DFT results

We ran MACE-MPA-0 (machine-learned potential) on rhombohedral Sc4RhPd2Ga (R-3m) and found that its shear modulus (VRH average) is 38.86 GPa, its Young's modulus E in the Hill approximation is 102.7 GPa, its second-order elastic constant C11 is 153.3 GPa, its second-order elastic constant C12 is 74.19 GPa, its second-order elastic constant C13 is 61.20 GPa and its second-order elastic constant C33 is 164.1 GPa.

We ran LDA on tetragonal HfCuSiAs (P4/nmm) and found that its calculated VBM–CBM gap is 0.00 eV.

When CuAg2O (C2/m) is calculated with r²SCAN, the electronic DOS in a window of about ±0.2 eV centered on the Fermi energy is 0.241 states/eV per atom.

We ran r²SCAN on tetragonal Hf3VCo4 (P4/mmm) (remark: doubtful) and found that its atomic volume is 14.9 Å³/atom.

When monoclinic In3Au2Sb5 (C2/m) is calculated with PET-MAD-S 1.6 (machine-learned potential), the compression modulus is 54 GPa.

We ran PET-OMat-S (machine-learned potential) on tetragonal TaMnNiRh (I-4m2) and found that its Debye characteristic temperature from elastic data is 343.6 K.

When orthorhombic SrLi2Pd (Cmcm) is calculated with PBEsol, the compression modulus is 28 GPa.

When rhombohedral Al4ZrTi2O12 (R-3) (uniaxial strain ∥ [11-20]: -1.5%) is calculated with r²SCAN (remark: doubtful), the electron effective mass m* is 2.65 m0.

When monoclinic BaLaFeSnO6 (Pc) (at the lattice parameters of SrLaFeSnO6) is calculated with vdW-DF-cx, the highest spin moment of any atom is 3.982 μ_B.

We ran HSE06 on rhombohedral Pb4SnSe2Te3 (R3m) (at 1 GPa) and found that its lattice parameter a is 4.451 Å, its c-axis length is 54.56 Å, its crystal density is 7.919 g cm⁻³, its mean NN distance is 3.118 Å, its minimum first-shell distance around Se is 3.060 Å and its largest Se–ligand distance in the first coordination shell is 3.108 Å.

We ran MACE-MPA-0 (machine-learned potential) on monoclinic Mn2Co2Al7 (C2/m) (biaxial ε_∥ = -1%, (001) plane) and found that its strain energy is 1.829 meV per atom and its mean in-plane stress (negative in compression) is -2.236 GPa.

When orthorhombic bismuth diselenide (Ibam) is calculated with r²SCAN, the crystal density is 7.189 g cm⁻³, the mean NN distance is 2.976 Å, the lattice parameter a is 5.910 Å, the b-axis lattice constant is 7.572 Å, the c-axis length is 15.15 Å and the average distance from the Se site to its first coordination shell is 2.967 Å.